PBEsol predicts that Pb6SSe3Te2 (space group Pm) (+1.5% uniaxial strain along [001]) has a unit-cell edge length a of 7.537 Å, a lattice parameter b of 4.348 Å, a c of 10.87 Å, a crystal density of 8.242 g/cc, an avg. NN distance r_NN of 3.054 Å and a minimum first-shell distance around Se of 3.046 Å.

PBE gives WMoO6 (space group Pmma, orthorhombic) (+1% (100) biaxial strain) a unit-cell edge length a of 7.530 Å, a lattice parameter b of 7.614 Å, a c of 4.108 Å, a crystal density of 5.299 g/cc, an avg. NN distance r_NN of 1.826 Å and a minimum first-shell distance around O of 1.713 Å.

PBE gives Ca3Mg3N4 (space group P2/m, monoclinic) a unit-cell edge length a of 5.746 Å, a lattice parameter b of 3.781 Å, a c of 7.480 Å, a crystal density of 2.560 g/cc, an avg. NN distance r_NN of 2.141 Å and an angle between the a and c axes of the conventional cell of 96.03 deg.

PBEsol gives Ti2Si3C5 (space group P3m1, trigonal) a unit-cell edge length a of 3.168 Å, a c of 13.02 Å, a crystal density of 3.523 g/cc, an avg. NN distance r_NN of 1.919 Å, a minimum first-shell distance around Si of 1.862 Å and a d_max from Si to its first coordination shell of 1.927 Å.